Computed values

Formula & Symmetry & Case & Method & Remark & Result \\
\hline
MoSeTe & P-3m1, trigonal & 2D sheet, thickness 1 layer & DFT-LDA & - & calculated minimum direct band gap 1.453 eV \\
gallium(III) nitride (GaN) & - & (110) thin film, about 10 Å thick, with scandium in place of the outermost gallium & r²SCAN+D3(BJ) & - & E_vac − E_VBM 3.26 eV \\
Ni2B & I4/mcm & C substituting for B, 1 in 8 & r²SCAN+rVV10 & - & ΔE_sub 2.26 eV \\
SnCuO2 & Cm, monoclinic & 2D sheet, thickness 1 layer & rev-vdW-DF2 & doubtful: the k-mesh, or the interpolation on it, may be too coarse & N(E) within ~0.2 eV of EF 0.285 states/eV per atom \\